Calculated properties

[SCAN+rVV10] Ag2Ti2HfS6 (P-31m), neutral S-on-Ag antisite, 33-atom cell: density of states within about 0.4 eV of the Fermi level = 0.481 states/eV per atom
[vdW-DF2] Al2CuCo2 (I4/mmm, no. 139), (110) slab, 6.0 Å film: net moment = 0.5 μB per atom
[r2SCAN+rVV10] Mn3VTe8 (R-3m, no. 166), isolated sheet, 2 layers: net moment = 0.9 μB per atom
[SevenNet-l3i5 (machine-learned potential)] Bi3Zn2Ti2La4AsO4 (Fmm2, no. 42): volume = 22 Å³ per atom
[HSE06 hybrid DFT] TaN (I41md, no. 109), neutral Ta monovacancy, 36-atom cell: calculated widest gap near the Fermi level = 0.311 eV, calculated gap between filled and empty levels = 0.000 eV [experimental value: undoped TaN (ε, hexagonal B35): band gap = 0 eV (a metal, no gap)]
[PET-MAD-S 1.6 (machine-learned potential)] Mg2In5Bi (Pbam): shear modulus (Hill average) = 6.34 GPa, Young's modulus (Hill average) = 18.13 GPa, Poisson's ratio (Hill average) = 0.429, longitudinal speed of sound in a polycrystal = 2.728 km/s, transverse speed of sound in a polycrystal = 0.961 km/s, elastic Debye temperature = 111.0 K
[PBEsol+D3(BJ)] AuAg3Ca2Ge2S4Se4 (P2, no. 3): hole mass (harmonic mean over directions) = 0.541 m_e
[r2SCAN meta-GGA] FeIr4Al3 (P4/mmm), neutral Fe-on-Al antisite (site 3 of 3), 32-atom cell: mean outward shift of the defect site's first shell of neighbours = 0.007 Å, largest shift of a host atom = 0.007 Å
[r2SCAN meta-GGA] AlSBr (C2/m), Cd substituting for Al, 1 in 12: net spin moment of the cell = 1 μB, largest spin moment on one atom = 0.476 μB
[PBEsol+DMFT] A15 AlNb3: largest lasting moment of a d shell in the paramagnet = 0.187 μB, largest instantaneous moment of a d shell = 1.744 μB
[r2SCAN+D3(BJ)-ATM] distorted-rutile NbO2 (I41/a, no. 88), neutral O monovacancy (site 4 of 4), 48-atom cell, O-rich: defect formation energy = 6.2 eV
[DFT-LDA] Hg2ZnSe3 (P1, no. 1) (remark: doubtful: it includes the strain energy of another functional's geometry): energy of formation = -0.3 eV per atom
[r2SCAN meta-GGA] CuCo2Zr3 (P4/mmm, no. 123): lattice constant a = 3.197 Å, lattice constant c = 9.552 Å, density = 7.739 g/cm³, mean distance to the nearest neighbour = 2.753 Å, shortest distance between two atoms = 2.738 Å
[HSE06 hybrid DFT] Rh2Ni3, (001) film, about 13 Å thick ({110} on the underlying cubic axes), with Cu for the outermost Ni: net moment = 0.8 μB per atom
[PET-OMAD-S (machine-learned potential)] Al3PtIrW3 (P3, no. 143): elastic constant C44 = 111.5 GPa, highest zone-centre vibration of the computed cell = 495.2 cm⁻¹, Poisson's ratio (Hill average) = 0.332, longitudinal speed of sound in a polycrystal = 4.880 km/s, transverse speed of sound in a polycrystal = 2.448 km/s, elastic Debye temperature = 332.1 K
[r2SCAN meta-GGA] Cu9NiPt2 (P-3m1, no. 164): density of states within about 0.4 eV of the Fermi level = 0.549 states/eV per atom
[SevenNet-l3i5 (machine-learned potential)] Mn8Si (I4/mmm, no. 139): volume = 11 Å³ per atom
[GAM] AuYSrSe3 (P21/m, no. 11), (010) slab, 8.2 Å film (remark: doubtful: it includes the strain energy of another functional's geometry): surface energy = 0.3 J/m²
[DFT-LDA] SnGeAs4Te8 (C2/m): calculated band gap = 0.2 eV
[PET-OMat-S (machine-learned potential)] Pt3Co4 (I4/mmm, no. 139): energy of formation = -0.1 eV per atom
[r2SCAN+D3(BJ)] BiSb3S3Te3 (Pm, no. 6) (remark: doubtful: the gap is so narrow that the bands may be inverted): hole mass (harmonic mean over directions) = 0.148 m_e
[DFT (PBEsol)] HgMgS2 (Pna21, no. 33), (010) slab, 4.1 Å film: ionization potential = 6.2 eV
[DFT (PBEsol)] Ir2MoHg (P4/mmm, no. 123): density of states within about 0.4 eV of the Fermi level = 0.597 states/eV per atom, shear modulus (Hill average) = 99.42 GPa, Young's modulus (Hill average) = 262.2 GPa, elastic constant C11 = 462.3 GPa, elastic constant C12 = 116.0 GPa, elastic constant C13 = 174.1 GPa
[HSE06 hybrid DFT] MnCoCaGe2 (I-4m2, no. 119), (100) slab, 5.9 Å film: net moment = 1.0 μB per atom
[PET-MAD-S 1.6 (machine-learned potential)] Nb2Ta2CN (P3m1, no. 156), (11-20) slab, 4.7 Å film: surface energy = 3.2 J/m²
[r2SCAN meta-GGA] Bi2In5Te (Fmm2, no. 42), neutral Bi-on-Te antisite defect, 32-atom cell: density of states within about 0.4 eV of the Fermi level = 0.413 states/eV per atom
[PET-OMAD-S (machine-learned potential)] BiAgAuSe3 (P21/m, no. 11): bulk modulus = 39 GPa
[DFT (PBEsol)] Ga2CuPd3 (P4/mmm, no. 123), Pt substituting for Cu, 1 in 4: substitution energy = 0.2 eV
[EV93] Cd2ZnTe3 (Cmc21, no. 36): mean electron mass = 0.11 electron masses
[vdW-DF-cx] Sn2Ti3Zr3 (Pm, no. 6) (remark: doubtful: it includes the strain energy of another functional's geometry): energy of mixing from Ti3Sn and Zr3Sn in the Pmmn structure = 33.16 meV/atom
[HSE06 hybrid DFT] Mo3TiC2N2 (P3m1, no. 156), Si substituting for C (next to 3 Mo and 3 Ti), 1 in 8: density of states within about 0.4 eV of the Fermi level = 0.220 states/eV per atom, spin polarisation near the Fermi level = -7.46 %, net spin moment of the cell = 4.448 μB, largest spin moment on one atom = 0.557 μB
[rev-vdW-DF2] Hf4S3Se3Te2 (P1), neutral Se-on-S antisite (site 1 of 3), 24-atom cell, from the pure elements (remark: doubtful: it includes the strain energy of another functional's geometry): defect formation energy = 0.5 eV